Crystal	Space group	Case	Method	Remark	Result
Al2C2Cr3Ta	P3m1	neutral C-site vacancy (next to 3 Cr and 3 Ta), 32-atom simulation cell, with respect to the elemental phases	PBEsol	-	E_form 1.43 eV
Cu2NiSn4(010) surface	C2/m	4.1 Å thick	r2SCAN+rVV10	-	work function φ 4.64 eV
F6KMnRb2	I4/m	-	TM	doubtful: the run may have ended in a false, metastable or unconverged electronic or spin state	maximum site-projected spin moment 1.851 μ_B
2H-NbSe2	P63/mmc	Ti substituting for Nb, 1 in 8	r2SCAN+rVV10	doubtful: the cells may be in different spin or electronic states, so their differences needn't come from the stated change	a-axis lattice constant 3.477 Å; ΔV_atom/V_atom 0.829 %